DFT results

## MgSc2Br6 (C2/m), neutral scandium self-interstitial (Sc_i), 27-atom cell, from the pure elements
r2SCAN+D3(BJ) results
defect formation energy: 1.49 eV

## TlO4Br (Pnma)
HSE06 hybrid DFT results
calculated Eg (direct): 4.773 eV

## ZrFe4Au (F-43m), substitutional manganese impurity at the iron site (Mn_Fe), 1 in 16
HISS results
remark: doubtful: the cells may be in different spin or electronic states, so their differences needn't come from the stated change
electronic DOS in a window of about ±0.4 eV centered on the Fermi energy: 0.308 states/eV per atom
spin polarization near EF: 9.79 %
net spin magnetic moment per cell: 45.1 μB
maximum local spin moment: 3.974 μB

## Sr3Pt4Zn4 (Immm), neutral Zn-on-Pt antisite (3-fold site), 33-atom cell
r2SCAN meta-GGA results
average outward displacement of the defect's nearest neighbors: 0.000 Å
largest displacement of a host atom: 0.099 Å